Computed values

Bi₆Sb₄Se₁₅ (space group P-3, trigonal), (0001)-oriented surface by r2SCAN+rVV10 -> valence band maximum below the vacuum level 6.38 eV
YPO4 (space group P-62m) by r2SCAN -> electronic dielectric permittivity ε_el (r2SCAN meta-GGA) 3.17
barium zinc cobalt oxide (Ba₂ZnCoO₄) (space group P3₁21, trigonal) by r2SCAN+U -> calculated density 5.71 g/cm^3
Co-Rh-Pt compound Co₆RhPt (space group P-6m2, hexagonal), (10-11)-oriented surface by r2SCAN -> surface formation energy 2.35 J/m²
MnInMoO4 (space group Imma) by r2SCAN+U -> volume 12.8 A^3/atom
Cu₂Zn₃NiV₄O₁₆ (space group C2/m, monoclinic) by LDA+U -> spin-spiral wavenumber q (generalised Bloch theorem) 242 ° per nm
Ta3Al3Bi4 (space group P21/c) by r2SCAN+rVV10 -> theoretical band gap 0.00 eV
iron palladium antimonide (Fe₃PdSb₄) (space group P6₃/mmc, hexagonal), double counting: fixed, bands: r2scan, kelvin: 600 by r2SCAN+DMFT at 600 K with a fixed double counting, paramagnetic -> paramagnetic DMFT band gap 0.0 eV, maximum single-axis long-lived local moment of the paramagnetic phase from DMFT 1.15 μB, largest unscreened (instantaneous) local moment along one axis within DMFT 2.02 μB
AgMnSbO₄F₂ (space group P-1, triclinic) by r2SCAN+U+rVV10 -> volume 11.4 A^3/atom
La4O5 (space group P-3m1) by r2SCAN+rVV10 -> volume 18.2 A^3/atom
yttrium copper hafnium oxide (Y₂CuHfO₆) (space group P2₁/m, monoclinic) by r2SCAN -> net spin moment 0.00 μ_B/atom
zinc molybdenum oxide (ZnMo₂O₄) (space group Fd-3m, cubic) by r2SCAN+U (remark: not an altermagnet) -> degree of spin polarisation of a current flowing in the best direction 0.00 %, max. AM spin splitting 0.00 eV, mean altermagnetic band splitting 0.000 eV
KTi2F7 (space group I4/mmm) by r2SCAN -> calculated density 3.50 g/cm^3, decomposition energy (negative if stable) 55 meV atom⁻¹, cohesive energy per atom 5.15 eV per atom
Sr4S3 (space group P4/mmm) by r2SCAN -> calculated density 3.34 g/cm^3, decomposition energy (negative if stable) 5 meV atom⁻¹, cohesive energy per atom 4.40 eV per atom, N(E_F) 0.11 per eV per atom
molybdenum silicide (Mo₄Si) (space group Pccm, orthorhombic) by r2SCAN -> theoretical band gap 0.00 eV
zinc scandium oxide (ZnScO₂) (space group P3m1, trigonal) by r2SCAN -> ΔH_f -2.71 eV per atom
Cs₄SiBr₃ (space group P-42m, tetragonal) by r2SCAN -> volume 47.3 A^3/atom
chromium tantalum nitride (CrTa₁₇N₉) (space group P1, triclinic) by r2SCAN -> volume 13.2 A^3/atom
Mo₂O₂BrCl₅ (space group Pc, monoclinic) by r2SCAN+U+rVV10 -> shear modulus 13 GPa, Young modulus 30 GPa
ScGaTe₂Se (space group Pnma, orthorhombic) by r2SCAN+rVV10 -> calculated density 5.00 g/cm^3, decomposition energy (negative if stable) 34 meV atom⁻¹, cohesive energy per atom 4.05 eV per atom
calcium ruthenium oxide (CaRuO₄) (space group I4₁/amd, tetragonal) by r2SCAN -> ΔH_f -1.76 eV per atom
InAl3O6 (space group P42/mcm) by r2SCAN -> theoretical band gap 3.32 eV
SiB₂CS₂ (space group R-3m, rhombohedral) by r2SCAN+rVV10 -> ΔH_f -0.40 eV per atom
scandium aluminum carbide (ScAl₃C₃) (space group Pnma, orthorhombic) by derived from HSE06 under pressure (with r2SCAN's cells and pressures) -> absolute value of dE_g/d ln V in HSE06 0.79 eV